Q: What does r2SCAN give for monoclinic Sc₃NiGe₃ (space group C2/m)?
A: The elastic tensor component C46 is 6.7 GPa.

Q: What does r2SCAN give for monoclinic La₈AuZn₂ (space group C2/m)?
A: The elastic tensor component C46 is -2.5 GPa.

Q: What does r2SCAN give for Hf4C2SbS (space group P-6m2)?
A: The elastic tensor component C11 is 249 GPa, the elastic tensor component C12 is 121 GPa, the elastic tensor component C13 is 117 GPa, the elastic tensor component C33 is 298 GPa and the elastic tensor component C44 is 129 GPa.

Q: What does r2SCAN give for orthorhombic SrIrPt (space group Imma)?
A: The elastic tensor component C11 is 239 GPa, the elastic tensor component C12 is 101 GPa, the elastic tensor component C13 is 127 GPa, the elastic tensor component C22 is 228 GPa, the elastic tensor component C23 is 96.0 GPa and the elastic tensor component C33 is 214 GPa.

Task: estimate the r²SCAN+U result for Fe2GaO4 (space group C2/c).
Answer: elastic tensor component C44 71.2 GPa, elastic tensor component C55 95.9 GPa, elastic tensor component C66 87.0 GPa, elastic tensor component C15 2.4 GPa, elastic tensor component C25 -2.8 GPa and elastic tensor component C35 3.1 GPa

Task: estimate the r2SCAN result for cubic La₆FeSn₂ (space group Fm3̄m).
Answer: elastic tensor component C11 55.2 GPa, elastic tensor component C12 33.0 GPa and elastic tensor component C44 34.2 GPa

Q: What does r2SCAN give for orthorhombic CaMn₂Al₁₀ (space group Cmcm)?
A: The elastic tensor component C11 is 172 GPa, the elastic tensor component C12 is 35.4 GPa, the elastic tensor component C13 is 40.6 GPa, the elastic tensor component C22 is 189 GPa, the elastic tensor component C23 is 33.8 GPa and the elastic tensor component C33 is 157 GPa.

Q: What does r2SCAN give for Sc11Nb3O24 (space group P1)?
A: The elastic tensor component C24 is -12.9 GPa, the elastic tensor component C25 is 21.8 GPa, the elastic tensor component C26 is 10.4 GPa, the elastic tensor component C34 is -3.4 GPa, the elastic tensor component C35 is -23.5 GPa and the elastic tensor component C36 is -20.0 GPa.

Q: What does r2SCAN give for orthorhombic CaZn₂Al₄ (space group Cmmm)?
A: The elastic tensor component C44 is 39.6 GPa, the elastic tensor component C55 is 40.5 GPa and the elastic tensor component C66 is 34.6 GPa.

Task: estimate the r2SCAN result for tetragonal ScMgIrPt (space group P4mm).
Answer: elastic tensor component C11 227 GPa, elastic tensor component C12 128 GPa, elastic tensor component C13 108 GPa, elastic tensor component C33 254 GPa, elastic tensor component C44 79.1 GPa and elastic tensor component C66 97.5 GPa

Task: estimate the r²SCAN+rVV10 result for hexagonal Dy₅Sb₃ (space group P6₃/mcm).
Answer: elastic tensor component C11 143 GPa, elastic tensor component C12 62.4 GPa, elastic tensor component C13 35.3 GPa, elastic tensor component C33 132 GPa and elastic tensor component C44 40.8 GPa

Q: What does r2SCAN give for cubic SrLaZnIn (space group F4̄3m)?
A: The elastic tensor component C11 is 63.5 GPa, the elastic tensor component C12 is 28.5 GPa and the elastic tensor component C44 is 29.1 GPa.

Task: estimate the r²SCAN+rVV10 result for monoclinic BiSe₂ (bismuth diselenide) (space group C2/m).
Answer: elastic tensor component C46 7.0 GPa

Task: estimate the r2SCAN result for cubic Sc₆Al₂CO (space group Fm3̄m).
Answer: elastic tensor component C11 222 GPa, elastic tensor component C12 49.3 GPa and elastic tensor component C44 85.6 GPa

Q: What does r2SCAN give for hexagonal Sc₃PtGa₃Ge₂ (space group P6̄2m)?
A: The elastic tensor component C11 is 141 GPa, the elastic tensor component C12 is 96.5 GPa, the elastic tensor component C13 is 71.5 GPa, the elastic tensor component C33 is 195 GPa and the elastic tensor component C44 is 76.6 GPa.

Q: What does r2SCAN give for orthorhombic Hf₆FeCo (space group Amm2)?
A: The elastic tensor component C44 is 60.6 GPa, the elastic tensor component C55 is 21.0 GPa and the elastic tensor component C66 is 53.3 GPa.

Q: What does r²SCAN+U give for monoclinic GeVMoO₆ (space group Pc)?
A: The elastic tensor component C11 is 322 GPa, the elastic tensor component C12 is 202 GPa, the elastic tensor component C13 is 178 GPa, the elastic tensor component C22 is 319 GPa, the elastic tensor component C23 is 177 GPa and the elastic tensor component C33 is 454 GPa.

Task: estimate the r2SCAN result for triclinic Rb₂Ti₄H₃F₂₁ (space group P1̄).
Answer: elastic tensor component C44 4.9 GPa, elastic tensor component C55 10.4 GPa, elastic tensor component C66 7.8 GPa, elastic tensor component C14 0.3 GPa, elastic tensor component C15 0.0 GPa and elastic tensor component C16 6.1 GPa

Q: What does r2SCAN give for rhombohedral Pt₂Cu₃ (space group R3̄m)?
A: The elastic tensor component C11 is 357 GPa, the elastic tensor component C12 is 144 GPa, the elastic tensor component C13 is 136 GPa, the elastic tensor component C33 is 321 GPa, the elastic tensor component C44 is 57.3 GPa and the elastic tensor component C14 is -24.5 GPa.

Q: What does r2SCAN give for monoclinic Y₂(CN₂)₃ (yttrium carbodiimide) (space group C2/m)?
A: The elastic tensor component C46 is -0.1 GPa.

Task: estimate the r2SCAN result for monoclinic NiPd₃Si₄ (space group P2₁/m).
Answer: elastic tensor component C11 264 GPa, elastic tensor component C12 138 GPa, elastic tensor component C13 109 GPa, elastic tensor component C22 197 GPa, elastic tensor component C23 151 GPa and elastic tensor component C33 251 GPa

Task: estimate the r2SCAN result for VW2MoCr (space group P21/m).
Answer: elastic tensor component C44 147 GPa, elastic tensor component C55 122 GPa, elastic tensor component C66 108 GPa, elastic tensor component C15 34.9 GPa, elastic tensor component C25 -16.1 GPa and elastic tensor component C35 -1.1 GPa

Q: What does r²SCAN+rVV10 give for orthorhombic Sr₃CaTe₄ (space group Cmmm)?
A: The elastic tensor component C44 is 17.1 GPa, the elastic tensor component C55 is 39.4 GPa and the elastic tensor component C66 is 17.2 GPa.

Q: What does r2SCAN give for orthorhombic CuSnVS₄ (space group Imma)?
A: The elastic tensor component C44 is 53.0 GPa, the elastic tensor component C55 is 49.4 GPa and the elastic tensor component C66 is 30.8 GPa.